Calculated properties

r2SCAN meta-GGA run on Au₂KFrTe₂ (P3̄m1, trigonal) finished: elastic tensor component C44 = 11.77 GPa, Poisson's ratio ν_H in the Hill approximation = 0.300, polycrystalline longitudinal elastic wave velocity v_l = 2.617 km s⁻¹, transverse elastic wave velocity in the polycrystal = 1.397 km s⁻¹, Debye temperature from elastic wave velocities = 142.5 K
MS2 run on tetragonal TiBaO₃ (remark: doubtful) finished: photon energy at which the absorption coefficient reaches 10 μm⁻¹ = 2.854 eV, reflectance (589 nm) = 21.87 %, refractive index at a wavelength of 589 nm = 2.757, extinction coefficient κ (λ = 589 nm) = 0.003, refractive index at a wavelength of 193 nm = 2.048, extinction coefficient κ (λ = 193 nm) = 0.661; vs lab value: refractive index 2.365 (at 546 nm)